First-principles data

Task: estimate the HSE06 result for antiperovskite Ba3SnO in Pm-3m, cubic (remark: doubtful: it includes the strain energy of another functional's geometry).
Answer: formation enthalpy -1.52 eV/atom